{"compound": "Ag3Rh3Co6Al4", "space_group": "Cm", "method": "HSEsol", "D(E) averaged from about 0.4 eV below to about 0.4 eV above EF [states/eV per atom]": 0.254, "spin polarization around the Fermi energy [%]": -9.26, "maximum site-projected spin moment [Bohr magnetons]": 2.208}
{"compound": "CaPtAl", "space_group": "Pbcm, orthorhombic", "system": "neutral platinum antisite on the calcium site, simulation box of 24 atoms", "method": "r2SCAN", "remark": "doubtful: the result may have an error that comes from the set-up or the analysis", "mean outward displacement of first-shell atoms from the defect site [angstrom]": -0.049}
{"compound": "copper aluminum ditelluride", "system": "neutral vacant tellurium site (site 1 of 2) in a sheet, simulation box of 36 atoms", "method": "r2SCAN", "electron affinity χ [eV]": 3.58}
{"compound": "InGeTe3", "space_group": "P-31m", "method": "rev-vdW-DF2", "C44 [GPa]": 8.55, "ω_max(Γ) of the simulation cell [1/cm]": 270.1, "Poisson's ratio (Hill)": 0.269}
{"compound": "Ir₃Si", "space_group": "I4/mcm, tetragonal", "system": "bismuth-on-silicon substitution, on 1 of 8 sublattice sites", "method": "r2SCAN+rVV10", "D(E) averaged from about 0.4 eV below to about 0.4 eV above EF [states/eV per atom]": 0.517}
{"compound": "LaPdGa", "space_group": "P6̄m2, hexagonal", "system": "indium-on-gallium substitution, on 1 of 12 sublattice sites", "method": "r2SCAN+SOC", "D(E) averaged from about 0.4 eV below to about 0.4 eV above EF [states/eV per atom]": 0.709}
{"compound": "germanium ditelluride", "space_group": "I4̄, tetragonal", "system": "gallium-on-germanium substitution, on 1 of 10 sublattice sites", "method": "r2SCAN", "remark": "doubtful: it includes the strain energy of another functional's geometry", "substitution energy E_sub [eV]": -0.46}
{"compound": "LaAuSb", "space_group": "P6₃/mmc, hexagonal", "system": "bismuth-on-antimony substitution, on 1 of 12 sublattice sites", "method": "r2SCAN+rVV10", "substitution energy E_sub [eV]": 0.49}
{"compound": "YMoO4", "space_group": "I41/amd", "method": "MS0", "remark": "doubtful: it includes the strain energy of another functional's geometry", "E_form [eV per atom]": -2.76}
{"compound": "GaInAs₂", "space_group": "Pmc2₁, orthorhombic", "system": "(110) surface plane, t_film = 10.7 Å", "method": "r2SCAN", "E_vac − E_VBM [eV]": 5.11}
{"compound": "ZnInF₆", "space_group": "R3̄, rhombohedral", "method": "r2SCAN", "E_form [eV per atom]": -2.29}
{"compound": "Al₃P₂As", "space_group": "P2₁, monoclinic", "system": "tin-on-phosphorus substitution (site 2 of 2), on 1 of 16 sublattice sites", "method": "HSE06", "remark": "doubtful: it includes the strain energy of another functional's geometry", "substitution energy E_sub [eV]": 3.38}